With r2SCAN ΔSCF on r2SCAN+rVV10 geometries, we obtain for a C atom (in C3H8HfN; bonded to 2 H, N and C) of the adsorbed product of the step O-H* + (O)2Hf(NEtMe)2* → (O)3Hf(NEtMe)* + HNEtMe (earlier: Hf(NEtMe)4 binds at O-H and loses NEtMe as HNEtMe, then the grafted group loses NEtMe as HNEtMe to another O-H) on hydroxylated (001) face of monoclinic-phase HfO<sub>2</sub> bearing 7.6 bridging OH groups per square nanometer (at a coverage of 0.95/nm²) (remark: its lab check passed, but had no case like this; the product may have lower forms) a C 1s core ionization energy (relative to the vacuum level of the surface with no adsorbate, calibrated using one experimental peak) of 290.80 eV.